First-principles data

When Ta4VCN4 [Cm] (-1.5% uniaxial strain along [001]) is calculated with PET-MAD-S 1.6 (machine-learned potential), the energy relative to the unstrained cell is 3.429 meV/atom and the uniaxial stress, positive in tension is -7.323 GPa.
We ran DFT (LDA) on zinc blende beryllium selenide [F$\bar{4}$3m, No. 216] (uniaxial [110] strain of +1%) and found that its energy relative to the unstrained cell is 0.659 meV/atom and its uniaxial stress, positive in tension is 1.400 GPa.
We ran PET-MAD-S 1.6+D3(BJ) (machine-learned potential) on W$_4$S$_7$Se [P3m1, No. 156] (+1% equibiaxial strain in (0001), other strain components zero) and found that its energy relative to the unstrained cell is 3.595 meV/atom and its mean in-plane stress, positive in tension is 3.124 GPa.
We ran SevenNet-l3i5 (machine-learned potential) on SnSi$_2$Ge$_3$ [Imm2, No. 44] (uniaxial [010] strain of -3%) and found that its energy relative to the unstrained cell is 5.597 meV/atom and its uniaxial stress, positive in tension is -2.490 GPa.
When In$_3$PAsSb [P3m1, No. 156] (+3% [1$\bar{1}$00]/[0001] shear strain) is calculated with DFT (LDA), the energy relative to the unstrained cell is 1.790 meV/atom and the shear stress is 0.668 GPa.
When Ni3Cu3Sn2 [Pmm2] (-0.5% biaxial strain in the (001) plane) is calculated with MACE-MPA-0 (machine-learned potential), the energy relative to the unstrained cell is 0.408 meV/atom and the mean in-plane stress, positive in tension is -0.967 GPa.
When GaIn$_3$N$_3$As [P3m1, No. 156] (+2% equibiaxial strain in (11$\bar{2}$0), other strain components zero) is calculated with DFT-PBEsol, the energy relative to the unstrained cell is 8.972 meV/atom and the mean in-plane stress, positive in tension is 4.276 GPa.
We ran DFT (LDA) on MoTiNa$_2$O$_6$ [R3, No. 146] (biaxially strained by +3% in the (0001) plane) and found that its energy relative to the unstrained cell is 16.55 meV/atom and its mean in-plane stress, positive in tension is 7.651 GPa.